Computed values

| crystal | space group | case | method | result |
|---|---|---|---|---|
| Mn2CaF6 | #136 | 300 K | r2SCAN+U | lattice thermal conductivity (a) 4.1 W/(m K); lattice thermal conductivity (b) 4.1 W/(m K); lattice thermal conductivity (c) 5.4 W/(m K) |
| MoZrO5 | #15 | - | DFT-r2SCAN | computed least direct gap 2.52 eV |